Calculated properties

Q: What does HSE06 give for tetragonal Na2CdGeS4 (space group No. 121)?
A: The computed E_gap is 3.45 eV.

Task: estimate the GGA-PBEsol result for rhombohedral Ba2CaB2O6 (space group No. 166) (remark: without LO-TO splitting).
Answer: maximum zone-center phonon frequency (no LO-TO splitting) 1214 1/cm

Q: What does rev-vdW-DF2 give for orthorhombic Sr2CuGe (space group No. 38)?
A: The volume is 29.1 Å^3/atom.

Task: estimate the GGA-PBEsol result for GaAl4N5 (space group I4/m) (remark: doubtful: two programs disagree under PBEsol).
Answer: lattice thermal conductivity at 300 K, averaged over x, y and z 28.03 W m-1 K-1, phonon thermal conductivity κ_ph in the plane normal to c at 300 K 28.37 W m-1 K-1, c-axis lattice thermal conductivity at 300 K 27.34 W m-1 K-1 and κ_l,avg (300 K, no isotope scattering) 28.20 W m-1 K-1